Computed values

compound & space group & case & functional & remark & result \\
\hline
tetragonal ordered Hf$_{0.5}$Zr$_{0.5}$O$_2$ & I4$_1$/a, tetragonal & mobile holes (h⁺) & HSE06 + SOC & - & absolute Seebeck coefficient S(T = 300 K) at doping level N = 1e+18 cm⁻³ 770 μV/K; absolute Seebeck coefficient S(T = 300 K) at doping level N = 1e+19 cm⁻³ 572 μV/K; absolute Seebeck coefficient S(T = 300 K) at doping level N = 1e+20 cm⁻³ 376 μV/K; absolute Seebeck coefficient S(T = 300 K) at doping level N = 1e+21 cm⁻³ 193 μV/K \\
Cu2HgSiSe2S2 & Fmm2 & electrons & HSE06 + SOC & - & absolute Seebeck coefficient S(T = 300 K) at doping level N = 1e+18 cm⁻³ -276 μV/K; absolute Seebeck coefficient S(T = 300 K) at doping level N = 1e+19 cm⁻³ -109 μV/K; absolute Seebeck coefficient S(T = 300 K) at doping level N = 1e+20 cm⁻³ -44 μV/K \\
pseudowollastonite-type SrGeO$_3$ & - & mobile holes (h⁺) & r2SCAN + SOC & - & absolute Seebeck coefficient S(T = 300 K) at doping level N = 1e+18 cm⁻³ 707 μV/K; absolute Seebeck coefficient S(T = 300 K) at doping level N = 1e+19 cm⁻³ 509 μV/K; absolute Seebeck coefficient S(T = 300 K) at doping level N = 1e+20 cm⁻³ 312 μV/K; absolute Seebeck coefficient S(T = 300 K) at doping level N = 1e+21 cm⁻³ 126 μV/K \\
rhombohedral ScAl(BO$_3$)$_2$ & R$\bar{3}$, rhombohedral & mobile holes (h⁺) & r2SCAN + SOC & - & absolute Seebeck coefficient S(T = 300 K) at doping level N = 1e+18 cm⁻³ 678 μV/K; absolute Seebeck coefficient S(T = 300 K) at doping level N = 1e+19 cm⁻³ 480 μV/K; absolute Seebeck coefficient S(T = 300 K) at doping level N = 1e+20 cm⁻³ 288 μV/K; absolute Seebeck coefficient S(T = 300 K) at doping level N = 1e+21 cm⁻³ 139 μV/K \\
monoclinic ZnBeS$_2$ & Cm, monoclinic & mobile holes (h⁺) & r2SCAN + SOC & - & absolute Seebeck coefficient S(T = 300 K) at doping level N = 1e+18 cm⁻³ 487 μV/K; absolute Seebeck coefficient S(T = 300 K) at doping level N = 1e+19 cm⁻³ 292 μV/K; absolute Seebeck coefficient S(T = 300 K) at doping level N = 1e+20 cm⁻³ 124 μV/K; absolute Seebeck coefficient S(T = 300 K) at doping level N = 1e+21 cm⁻³ 63 μV/K \\
monoclinic Ag$_2$HgGeTe$_2$Se$_2$ & C2, monoclinic & conduction electrons & r2SCAN + SOC & The undoped crystal's own electrons and holes change the coefficient by 10 μV/K or more up to 10¹⁸ per cm³ at 600 K and up to 10¹⁹ at 900 K, and the second set's often at heavier doping and lower temperature too. Those values hang on the gap, and on giving electrons and holes the same relaxation time. r2SCAN usually makes a gap too narrow. HSE06 gives these bands a gap of 0.46 eV & absolute Seebeck coefficient S(T = 300 K) at doping level N = 1e+18 cm⁻³ -186 μV/K; absolute Seebeck coefficient S(T = 300 K) at doping level N = 1e+19 cm⁻³ -75 μV/K; absolute Seebeck coefficient S(T = 300 K) at doping level N = 1e+20 cm⁻³ -65 μV/K \\
Sr3Ga2P4 & Pnnm & holes & r2SCAN + SOC & The undoped crystal's own electrons and holes change the coefficient by 10 μV/K or more up to 10¹⁹ per cm³ at 900 K, and the second set's often at heavier doping and lower temperature too. Those values hang on the gap, and on giving electrons and holes the same relaxation time. r2SCAN usually makes a gap too narrow. HSE06 gives these bands a gap of 1.20 eV & absolute Seebeck coefficient S(T = 300 K) at doping level N = 1e+18 cm⁻³ 478 μV/K; absolute Seebeck coefficient S(T = 300 K) at doping level N = 1e+19 cm⁻³ 283 μV/K; absolute Seebeck coefficient S(T = 300 K) at doping level N = 1e+20 cm⁻³ 112 μV/K; absolute Seebeck coefficient S(T = 300 K) at doping level N = 1e+21 cm⁻³ 24 μV/K \\
orthorhombic TlAlSiO$_4$ & Pnma, orthorhombic & conduction electrons & HSE06 + SOC & - & absolute Seebeck coefficient S(T = 300 K) at doping level N = 1e+18 cm⁻³ -416 μV/K; absolute Seebeck coefficient S(T = 300 K) at doping level N = 1e+19 cm⁻³ -225 μV/K; absolute Seebeck coefficient S(T = 300 K) at doping level N = 1e+20 cm⁻³ -75 μV/K \\